Simulation summary

1. RuPdGa2 (Fm-3m), (110) surface, 10.7 Å film: PET-OMat-S (machine-learned potential) surface energy 1.0 J/m2